{"compound": "orthorhombic AlPO4 (aluminum orthophosphate)", "space_group": "#70", "method": "r²SCAN", "net magnetic moment μ [Bohr magnetons per atom]": 0.0}
{"compound": "tetragonal Be4P2Te", "space_group": "#137", "method": "r2SCAN+rVV10", "average volume per atom [Å³ per atom]": 16}
{"compound": "trigonal Cu3O9ScTi3", "space_group": "#143", "method": "r²SCAN", "average volume per atom [Å³ per atom]": 12}
{"compound": "hexagonal CrGa6Ti11", "space_group": "#189", "method": "r²SCAN", "net magnetic moment μ [Bohr magnetons per atom]": 0.3}
{"compound": "rhombohedral C4CaFe2O12", "space_group": "#148", "method": "r2SCAN+U", "max. atomic moment [Bohr magnetons]": 3.94, "magnetic polarization J [T]": 0.00, "energy of the lowest non-ferromagnetic order relative to the ferromagnetic state [meV per magnetic atom]": -12.1}
{"compound": "hexagonal Ag2MoPtTe6", "space_group": "#174", "method": "r2SCAN+rVV10", "average volume per atom [Å³ per atom]": 26}
{"compound": "Mo2Mn2Fe2Si5", "space_group": "Ibam", "method": "r²SCAN", "average volume per atom [Å³ per atom]": 12}
{"compound": "LaAl3", "space_group": "Cmcm", "method": "r²SCAN", "average volume per atom [Å³ per atom]": 23}